- MgGeO$_3$ (magnesium metagermanate) (R32), +1.6% biaxial strain in (11-20), no Poisson relaxation: mBJ electron band mass 0.40 m_e
- ScGaO3 (R3c), -1% uniaxial strain along [0001]: PBE electron band mass 0.50 m_e
- Li4SiCS6 (C2): PBEsol (remark: doubtful) electron band mass 1.15 m_e
- calcite-type magnesium carbonate, +3% (11-20) biaxial strain: PBE electron band mass 1.09 m_e
- MgZn$_2$S$_2$Se (P3m1): revPBE electron band mass 0.17 m_e
- TaNbO$_5$ (Cm), -1.5% (001) biaxial strain: GLLB-SC electron band mass 1.01 m_e
- HfNF (F-43m): PBEsol electron band mass 1.07 m_e
- YAlO$_3$ (yttrium orthoaluminate) (Imma): AM05 electron band mass 0.78 m_e
- rock-salt AgCl (Fm-3m), +0.5% biaxial strain in the (001) plane: PBEsol+D3(BJ) electron band mass 0.25 m_e; vs experimental value: unstrained AgCl (Fm-3m): electron mass = 0.43 m_e (polaron mass, cyclotron resonance)
- rhombohedral molybdenum disulfide: optB88-vdW (remark: doubtful) electron band mass 0.71 m_e; vs experimental value: MoS2 (P63/mmc): electron mass = 0.85 m_e (approximate, electron-doped surface layer, density of order 1e13 cm-2, ARPES)
- ScTlS$_2$ (P6$_3$/mmc), shear strain of +1.8% between the [0001] and [1-100] directions: LDA (remark: doubtful) electron band mass 0.87 m_e
- GeSiO$_4$ (C222$_1$): PBE electron band mass 0.52 m_e
- Al$_4$P$_3$As (Amm2), uniaxial ε_[010] = +2.4%, ε$_⊥$ = 0: rSCAN (remark: doubtful) electron band mass 0.31 m_e
- Bi$_2$Te$_2$Se, sheet, in-plane ε$_{xx}$ = ε$_{yy}$ = +2.4%: PBE+D3 electron band mass 0.09 m_e
- BiSc3Se2Te4 (R3m): optB88-vdW electron band mass 0.74 m_e
- hexagonal lithium iodide, -1.5% (0001) biaxial strain: PBE+D3 electron band mass 0.34 m_e
- KScHf2O6 (Amm2): r²SCAN (remark: doubtful) electron band mass 2.26 m_e
- ScB$_7$N$_8$ (Cmm2): PBE+D3(BJ) electron band mass 0.62 m_e
- GaAl$_5$Sb$_6$ (Cm): r²SCAN electron band mass 0.14 m_e
- BaFe$_2$ZrO$_6$ (R3): PBEsol (remark: doubtful) electron band mass 6.01 m_e
- ZrSiC$_2$ (P6$_3$mc), -3% biaxial strain in (10-10), no Poisson relaxation: PBEsol (remark: doubtful: the k-points may have missed a band edge, or a crossing of bands) electron band mass 0.20 m_e
- HfPI (P3m1): vdW-DF2 electron band mass 1.50 m_e
- Sn3SiO8 (Pmmm), -2% biaxial strain in the (010) plane: AM05 electron band mass 0.21 m_e
- Ba$_2$YTaO$_6$ (barium yttrium tantalate) (P4/mmm): PBE electron band mass 0.61 m_e